Calculated properties

formula & space group & case & method & remark & result \\
\hline
NiSi2 & Fm-3m & -0.75% biaxial strain in the (001) plane & SevenNet-l3i5 (machine-learned potential) & - & softest optical mode frequency at q = 0 (negative if unstable) 261.7 cm⁻¹ \\
monoclinic PdWS2Se2 & C2/m & - & rVV10 & without LO-TO splitting & ω_max(Γ) 331 cm⁻¹ \\
cubic Ca2TiSnO6 & Fm-3m & - & SevenNet-0 (machine-learned potential) & - & formation energy per atom -2.62 eV per atom \\
trigonal Ti6O & P-31m & uniaxial strain ∥ [0001]: +2% & GFN1-xTB (tight binding) & - & E(ε) − E(0) 4.064 meV atom⁻¹; uniaxial tensile stress (negative in compression) 3.393 GPa \\
trigonal TiMoVO6 & P-31c & - & MACE-MPA-0 (machine-learned potential) & without LO-TO splitting & ω_max(Γ) 623 cm⁻¹ \\
triclinic SrNS4 & P-1 & - & WC & - & mean atomic volume 20.2 A^3/atom \\
tetragonal TiMnIrPd & P4_2/mmc & - & DFT-PBEsol & - & softest optical mode frequency at q = 0 (negative if unstable) 97.63 cm⁻¹ \\
Sn4Se3Te & Pm & - & rev-vdW-DF2 & - & mean atomic volume 28.6 A^3/atom \\
trigonal W2TiMoTe8 & P3m1 & ε = +1.6% along [1-100], all other strain components zero & rev-vdW-DF2 & - & DOS near EF (about ±0.4 eV) 0.306 states/eV per atom; E(ε) − E(0) 1.935 meV atom⁻¹; uniaxial tensile stress (negative in compression) 1.611 GPa \\
orthorhombic ZrFe5B2 & Immm & ferromagnetic order & DFT-PBEsol & - & formation energy per atom -0.38 eV per atom \\
orthorhombic FeCoPd & Pnma & - & PET-OMat-S (machine-learned potential) & - & Hill-averaged shear modulus GH 76.96 GPa; polycrystalline Young's modulus (Hill) 192.5 GPa; Hill-averaged Poisson ratio 0.251; longitudinal acoustic velocity (polycrystalline average) 4.801 km/s; aggregate shear-wave velocity VS 2.769 km/s; Debye temperature from elastic constants 397.6 K \\
orthorhombic carbon dioxide & Pbcn & at 4.5 GPa & HSE06+D3 & - & computed band gap Eg 8.61 eV \\